Within G0W0 from r²SCAN, berlinite (aluminum phosphate) [P3121] is found to have a smallest vertical quasi-particle gap at the G₀W₀ level with an r²SCAN reference of 9.79 eV and a lowest direct bandgap relative to the fundamental bandgap (one-shot GW from r2SCAN) of 0.09 eV.
Within G0W0 from r²SCAN, K4Mo2O7(O2) [Cm] is found to have a smallest vertical quasi-particle gap at the G₀W₀ level with an r²SCAN reference of 6.47 eV and a lowest direct bandgap relative to the fundamental bandgap (one-shot GW from r2SCAN) of 0.00 eV.
Within G0W0 from r²SCAN, LuTa7O19 [P-6c2] is found to have a smallest vertical quasi-particle gap at the G₀W₀ level with an r²SCAN reference of 5.15 eV and a lowest direct bandgap relative to the fundamental bandgap (one-shot GW from r2SCAN) of 0.00 eV.
Within G0W0 from r²SCAN, Mg3Al3N5 [Pc] is found to have a smallest vertical quasi-particle gap at the G₀W₀ level with an r²SCAN reference of 4.13 eV and a lowest direct bandgap relative to the fundamental bandgap (one-shot GW from r2SCAN) of 0.00 eV.
Tm2S3 [P63/mcm] (start: r²SCAN) was studied in G0W0 from r²SCAN (remark: 4f levels left out), where its smallest vertical quasi-particle gap at the G₀W₀ level with an r²SCAN reference equals 2.81 eV and its lowest direct bandgap relative to the fundamental bandgap (one-shot GW from r2SCAN) equals 0.00 eV.
Within G0W0 from r²SCAN, KSiNH4F14 [P1] is found to have a smallest vertical quasi-particle gap at the G₀W₀ level with an r²SCAN reference of 10.86 eV and a lowest direct bandgap relative to the fundamental bandgap (one-shot GW from r2SCAN) of 0.03 eV.
In experiments on PbSnS3 (Pnma), the band gap is 1.05 eV (orthorhombic). PbSnS3 [Pnma] (start: r²SCAN) was studied in G0W0 from r²SCAN, where its smallest vertical quasi-particle gap at the G₀W₀ level with an r²SCAN reference equals 1.83 eV and its lowest direct bandgap relative to the fundamental bandgap (one-shot GW from r2SCAN) equals 0.04 eV.
Cs2AuI [Fm-3m] (start: r²SCAN) was studied in G0W0 from r²SCAN, where its smallest vertical quasi-particle gap at the G₀W₀ level with an r²SCAN reference equals 5.08 eV and its lowest direct bandgap relative to the fundamental bandgap (one-shot GW from r2SCAN) equals 0.16 eV.